Computed values

Within HSE06 on r2SCAN geometries, an O atom (bonded to 1 In and 2 Ga; 2.92 Å from the defect) at an O vacancy holding two H (charge 0; as two H on metals; the missing O was bonded to 2 In and 2 Zn; nearest metals Zn at 1.8 Å, Zn at 2.0 Å, In at 2.2 Å, Ga at 3.4 Å and Ga at 3.5 Å) in amorphous InGaZnO4 (cooled at 270 K/ps) (remark: such values missed their lab check; a learned potential made the glass; includes a lasting rearrangement of the glass) is found to have a C_Q(¹⁷O) of 4.86 MHz.